With DFT-r2SCAN, we obtain for Li diffusing by the vacancy mechanism in molybdenum disilicide (MoSi2) (No. 139) (on Si's site, paired with a vacancy of Si, rich limits set by the pure elements or spontaneous vacancies, ignoring other compounds) (remark: this method missed its lab check; may not be converged with the cell's size; diffusion in real samples may be far faster) an activation energy of diffusion with equilibrium vacancies (Mo-rich) of 2.82 eV and an activation energy of diffusion with equilibrium vacancies (Si-rich) of 3.52 eV.

Calculations on Al(Me-amd) adsorbed on Al-terminated θ-CuAl2(001) precovered with 8.2 N per nm² (1.46 nm² cell, Me-amd: N,N'-dimethylacetamidinate) with RPBE//rev-vdW-DF2 (remark: the same calculation in rev-vdW-DF2 missed its lab check on clean surfaces; the surface itself rearranges; the search may have missed a lower arrangement of the layer; may include a further rebuilding of the surface) yield a formation energy (against Al(s), CH4(g), NH3(g) and H2(g)) of 4.08 eV.

With r2SCAN ΔSCF, we obtain for an O atom (neighbours In at 2.08 Å (which has 5 O), In at 2.13 Å (6 O), In at 2.16 Å (5 O); 2.86 Å from the defect) at an O vacancy (charge 0; the missing O was bonded to 2 In and 2 Zn; nearest metals Zn at 1.6 Å, Zn at 1.9 Å, In at 2.1 Å, In at 2.5 Å and Ga at 3.4 Å) in amorphous multicomponent oxide with In, Ga and Zn cations in a mole ratio of 2:1:1 (remark: not checked against measurements; a learned potential made the glass) a core-level O 1s binding-energy shift (relative to its element's mean in the defect-free film) of -0.17 eV.

With harmonic transition-state theory on r2SCAN+rVV10//rev-vdW-DF2, we obtain for the surface reaction IrF3_ads → IrF2_ads + F_ads on single-crystal Ir(111) (remark: the same calculation in rev-vdW-DF2 missed its lab check on barriers) a log10 of the forward rate constant in s⁻¹ (200 °C) of 5.9, a log10 of the forward rate constant in s⁻¹ (300 °C) of 7.2, a log10 of the forward rate constant in s⁻¹ (400 °C) of 8.2 and a log10 of the backward rate constant in s⁻¹ (300 °C, per site at unit coverages) of 9.8.

Calculations on the reaction O-H* + Sn(OMe)4 → O-Sn(OMe)3* + MeOH (first ligand exchange) on hydroxylated (0001) surface of wurtzite-type ZnO, bearing 5.6 bridging OH groups per square nanometre (1.08 nm² cell) with rev-vdW-DF2//r2SCAN+rVV10 (remark: not checked against measurements; the polar slab has an unscreened field) yield a reaction energy (from the separated reactants to the separated products) of -1.67 eV, a reaction energy (from the separated reactants to the separated products, at the best site found) of -1.72 eV, a reaction energy (from the separated reactants to the adsorbed products, before desorption) of -2.27 eV and a desorption energy of the gaseous product of 0.60 eV.

Calculations on a Br substitutional on O (Br_O) in monoclinic gallium oxide (on the 4i site with 3 Ga neighbours at a mean 1.91 Å, with the pure elements as reservoirs) with r2SCAN with HSE06 band edges (remark: not converged with the cell's size; not checked against measurements) yield a formation energy with Fermi level in mid gap of 3.17 eV and a most stable charge with Fermi level in mid gap of 1 e.

Calculations on the Ge-vacancy pair (Ge_Si–Va_C) in 4H-silicon carbide (4H polytype, charge +1, spin 1/2, on the hexagonal site of Si and the quasi-cubic site of C, about Cs symmetry, nucleus: C with 4 Si at 1.85 to 1.91 Å, 3.74 Å from the atom with the most spin, mean of 2 alike) with DD-PBE0 on HSE06 geometries yield an isotropic ¹³C hyperfine coupling a of 17.0 MHz, an axial ¹³C hyperfine coupling b (A∥ = a + 2b) of 2.51 MHz and a net spin on the atom (in its Voronoi cell) of 0.026 electrons.

With DFT-r2SCAN, we obtain for an H atom (neighbours Zn at 1.71 Å (which has 3 O), In at 2.15 Å (5 O); nearest O at 2.63 and 2.70 Å) at an O vacancy holding one H (charge -1; as H on metal; the missing O was bonded to 1 In, 1 Ga and 1 Zn; nearest metals Zn at 1.8 Å, In at 2.4 Å, Ga at 2.8 Å, In at 2.9 Å and Zn at 3.0 Å) in InGaZnO4 (amorphous, low density, 5.53 g/cm³) (remark: such values missed their lab check, which had only other elements; a learned potential made the glass; metals trap two of the electrons, and in HSE06 such forms are almost never as stable as charge +1; includes a lasting rearrangement of the glass) a quadrupole coupling C_Q of ²H of 0.049 MHz and a field-gradient asymmetry η of 0.13.

Calculations on an O atom (neighbours Zn at 1.93 Å (which has 3 O), Zn at 2.02 Å (4 O), Zn at 2.05 Å (4 O), In at 2.09 Å (5 O); 2.41 Å from the defect) at interstitial H (charge 0; as H on metal; nearest metals Zn at 1.7 Å, Zn at 1.8 Å, Zn at 2.5 Å, Zn at 2.8 Å and Zn at 2.8 Å) in amorphous ternary oxide containing indium and zinc in a mole ratio of 1 to 3 with DFT-r2SCAN (remark: a learned potential made the glass; the structure isn't a minimum in HSE06; this form is never the stable one in HSE06) yield a net s spin on the atom (in its PAW sphere) of 0.002 electrons and a net p spin on the atom (in its PAW sphere) of 0.066 electrons.

With PBE0-D3(BJ)//ωB97X-D3(BJ), we obtain for the gas-phase dissociative ionization e⁻ + HfCp2(NH2)2 → HfCp(NH2)2 + Cp⁺ + 2 e⁻ (remark: not checked against measurements) a thermochemical threshold energy at 0 K of 12.08 eV.

With PBEsol on HSE06 geometries, we obtain for the Cl-vacancy pair (Cl_O–Va_Al) in alpha-alumina (No. 167) (charge -1, spin 1/2, about C1 symmetry, nucleus: Al with 6 O at 1.85 to 1.97 Å, 4.0 Å from the atom with the most spin) a quadrupole coupling eQVzz/h of ²⁷Al of 1.95 MHz and a net spin on the atom (in its Voronoi cell) of 0.005 electrons.

Calculations on tin impurity at the (10-11)[1-210] symmetric tilt boundary in hexagonal close-packed ruthenium (one solute atom per 0.66 nm²) with DFT-r2SCAN (remark: only its sign was checked against measurements) yield a Rice-Wang change in the work of separation per solute atom (negative if embrittling) (solute at its most stable site on either fracture surface) of -2.46 eV and a change in the work of separation per area (solute at its most stable site on either fracture surface) of -0.60 J/m².

Calculations on an O atom (bonded to 2 Ga and 1 Zn; to 3 Ga without the defect; 2.82 Å from the defect) at an O vacancy holding one H (charge +1; as H on metal; the missing O was bonded to 2 Ga and 1 Zn; nearest metals Ga at 1.9 Å, Ga at 2.0 Å, Ga at 3.2 Å, Ga at 3.3 Å and Zn at 3.5 Å) in amorphous ternary oxide containing gallium and zinc in a mole ratio of 5 to 1 with LAK on r2SCAN geometries (remark: such values missed their lab check; a learned potential made the glass) yield a quadrupole coupling C_Q of ¹⁷O of 5.10 MHz.

Calculations on F trapped at a vacancy of Sc in Al3Sc (Pm-3m) (F next to 3 Al, including the vacancy's formation, F taken from HF with release of H2, removed Sc referred to the pure element) with DFT-r2SCAN (remark: not checked against measurements) yield a solution energy (without zero-point energy) of 2.28 eV and a solution energy (with zero-point energy) of 2.22 eV.

With r2SCAN-D4//ωB97X-D3(BJ), we obtain for the gas-phase reaction Ru(dmbd)(CO)2 + C6H5OH → RuH(OC6H5)(dmbd)(CO)2 (second reactant: a molecular model of a phenolic hydroxyl; surface modeled: an oxidised carbon mask, or a resist; dmbd: 2,3-dimethylbutadiene) (remark: not checked against measurements; part of the path wasn't followed, so the barrier may be higher) an activation enthalpy at 298 K (from separated reactants, singlet path) of 59.8 kJ/mol.

Calculations on the gas-phase reaction SeMe(NMe2) → SeMe + NMe2 with a collision-limit estimate on PBE0-D3(BJ) (remark: not checked against measurements) yield a log10 of an upper bound on the high-pressure rate constant in s⁻¹ (200 °C) of -2.2, a log10 of an upper bound on the high-pressure rate constant in s⁻¹ (300 °C) of 1.4 and a log10 of an upper bound on the high-pressure rate constant in s⁻¹ (400 °C) of 4.0.

With r2SCAN ΔSCF, we obtain for a metal with a share of the trapped electrons at an O vacancy holding one H (charge -1; with two electrons trapped on metals) in amorphous Ga-Zn oxide (Ga:Zn = 1:1) (remark: not checked against measurements; a learned potential made the glass; without the cell's charged background, about 0.2 eV higher per unit of positive charge; most sites are probably less stable than at charge +1) a core-level Ga 2p binding-energy shift (relative to its element's mean in the defect-free film, mean over 8 sites where that is Ga) of -0.64 eV, a core-level Ga 2p binding-energy shift (relative to its element's mean in the defect-free film, lowest of 8 sites where that is Ga) of -1.13 eV, a core-level Ga 2p binding-energy shift (relative to its element's mean in the defect-free film, highest of 8 sites where that is Ga) of -0.34 eV, a core-level Zn 2p binding-energy shift (relative to its element's mean in the defect-free film, mean over 4 sites where that is Zn) of -0.03 eV, a core-level Zn 2p binding-energy shift (relative to its element's mean in the defect-free film, lowest of 4 sites where that is Zn) of -0.48 eV and a core-level Zn 2p binding-energy shift (relative to its element's mean in the defect-free film, highest of 4 sites where that is Zn) of 0.31 eV.

Calculations on the gas-phase reaction HfCp2Cl2 + SiH3OH → Hf(OSiH3)Cp2Cl + HCl (second reactant: a molecular model of a lone silanol, in its smallest model; surface modeled: silica) with transition-state theory with Eckart tunneling on r2SCAN-D4//ωB97X-D3(BJ) (remark: not checked against measurements) yield a log10 of the rate constant in cm³ molecule⁻¹ s⁻¹ (100 °C, high-pressure limit) of -15.6, a log10 of the rate constant in cm³ molecule⁻¹ s⁻¹ (200 °C, high-pressure limit) of -15.5, a log10 of the rate constant in cm³ molecule⁻¹ s⁻¹ (300 °C, high-pressure limit) of -15.4 and a log10 of the rate constant in cm³ molecule⁻¹ s⁻¹ (400 °C, high-pressure limit) of -15.3.

Calculations on an In atom (bonded to 6 O at 2.07 to 2.34 Å) (the higher in coupling of 2 such) in glassy In2O3 (defect-free, quenched sample 1) with LAK on r2SCAN geometries (remark: such values missed their lab check, which had only other elements; a learned potential made the glass) yield a quadrupole coupling C_Q of ¹¹⁵In of 244 MHz.

Calculations on TiO2 in its anatase form ((112) film at -1% biaxial strain, space group C2/c) with r2SCAN+rVV10 (remark: not checked against measurements) yield a strain energy relative to the stress-free cell of 5.0 meV per formula unit and a mean in-plane stress (positive if tensile) of -2.4 GPa.

Calculations on the gas-phase reaction WF6 + Si(OH)(OSiH3)3 → W(OSi(OSiH3)3)F5 + HF (second reactant: a molecular model of a lone silanol; surface modeled: silica) with transition-state theory with Eckart tunneling on PBE0-D3(BJ)//ωB97X-D3(BJ) (remark: not checked against measurements) yield a log10 of the rate constant in cm³ molecule⁻¹ s⁻¹ (100 °C, high-pressure limit) of -23.9, a log10 of the rate constant in cm³ molecule⁻¹ s⁻¹ (200 °C, high-pressure limit) of -22.3, a log10 of the rate constant in cm³ molecule⁻¹ s⁻¹ (300 °C, high-pressure limit) of -21.3 and a log10 of the rate constant in cm³ molecule⁻¹ s⁻¹ (400 °C, high-pressure limit) of -20.5.

With ωB97X-D3(BJ), we obtain for the transition state of the gas-phase protolysis NiCp2 + CH3OH → Ni(CH3O)Cp + CpH (triplet path) a Ni-C distance (breaking bond) of 2.34 Å, a Ni-C Mayer bond order (breaking bond) of 0.63, a H-O distance (breaking bond) of 1.39 Å, a H-O Mayer bond order (breaking bond) of 0.26, a Ni-O distance (forming bond) of 1.90 Å and a Ni-O Mayer bond order (forming bond) of 0.60.

With r2SCAN with spin–orbit coupling + Boltzmann transport with a constant mean free path, we obtain for L12 Pt3Ag (No. 221) (r2SCAN structure) (remark: the same calculation in r2SCAN missed its lab check) an ordinary weak-field Hall coefficient at 295 K (negative if electron-like) of -0.365 ×10⁻¹⁰ m³/C.

Calculations on the asymmetric 40.5° grain boundary (5 -14 3)/(-5 -13 6) (Σ23) in fcc Al with DFT-PBEsol (remark: not checked against measurements; sensitive to the k-points) yield a grain boundary energy of 0.65 J/m².

Calculations on the gas-phase dissociative electron attachment e⁻ + BOCl2 → BCl2 + O⁻ with B2GP-PLYP-D3(BJ)//ωB97X-D3(BJ) (remark: not checked against measurements) yield a thermochemical threshold energy at 0 K of 4.32 eV.

Calculations on F on O's site next to P on Si's site in alpha-quartz SiO2 (P3221) (charge 0, C1 symmetry, local vibrational mode: the highest of 3, mostly of atoms other than the defect's P and F, in a phonon gap) with DFT-r2SCAN yield a share of the mode's kinetic energy (on a Si 1.57 Å from the defect's F) of 0.05 and a share of the mode's kinetic energy (on the defect's P) of 0.04.

With PBE0-D3(BJ)//ωB97X-D3(BJ), we obtain for the gas-phase dissociative ionization e⁻ + CFClI → CFI⁺ + Cl + 2 e⁻ (remark: not checked against measurements) a thermochemical threshold energy at 0 K of 12.11 eV.

With B2GP-PLYP-D3(BJ)//ωB97X-D3(BJ), we obtain for the splitting of a free GaCl(OH2) molecule into neutral Ga(OH2) and Cl fragments (remark: not checked against measurements) a bond dissociation energy at 0 K of 4.84 eV.

Calculations on a Mg substitutional on Ge (Mg_Ge) in alpha-quartz germanium dioxide (No. 152) (charge -2) with DFT-r2SCAN (remark: such values missed their lab check) yield an initial-state O 1s binding-energy shift from the perfect crystal (mean over 4 atoms 1.9 Å from the defect's centre) of -3.14 eV, an initial-state Ge 2p binding-energy shift from the perfect crystal (mean over 2 atoms 3.1 Å from the defect's centre) of -1.83 eV, an initial-state Ge 2p binding-energy shift from the perfect crystal (mean over 2 atoms 3.2 Å from the defect's centre) of -1.85 eV, an initial-state O 1s binding-energy shift from the perfect crystal (one atom 3.3 Å from the defect's centre) of -1.11 eV, an initial-state O 1s binding-energy shift from the perfect crystal (mean over 2 atoms 3.4 Å from the defect's centre, the lower in value of 2 sorts there) of -1.39 eV and an initial-state O 1s binding-energy shift from the perfect crystal (one atom 3.4 Å from the defect's centre, the higher in value of 2 sorts there) of -1.10 eV.

With r2SCAN on PBEsol geometries, we obtain for N atoms randomly occupying interstitial sites in titanium (Ti) (No. 194) (12.0 per 100 lattice sites) a rough share of the projected density of states at the Fermi level (on Ti) of 100 % and a rough share of the projected density of states at the Fermi level (on N) of 0.0 %.

Calculations on gaseous GeH3(iPr)⁺ (doublet, cation of: isopropylgermane) with ωB97X-D3(BJ) yield a Ge-H distance (center to ligand) of 1.522 Å, a Ge-C distance (center to ligand) of 2.250 Å, a smallest C-Ge-H angle of 99 degrees, a largest C-Ge-H angle of 100 degrees and a H-Ge-H angle of 117 degrees.

With HSE06 on r2SCAN geometries, we obtain for an O atom (bonded to 3 In; 3.36 Å from the defect) at an O vacancy holding one H (charge -1; as H on metal; the missing O was bonded to 3 In and 1 Zn; nearest metals In at 1.7 Å, In at 2.0 Å, In at 2.3 Å, In at 3.5 Å and In at 3.9 Å) in amorphous In-Ga-Zn oxide (In:Ga:Zn = 10:1:1) (remark: such values missed their lab check; a learned potential made the glass; it may ionize in a larger cell; metals trap two of the electrons, and in HSE06 such forms are almost never as stable as charge +1) a quadrupole coupling C_Q of ¹⁷O of 6.16 MHz.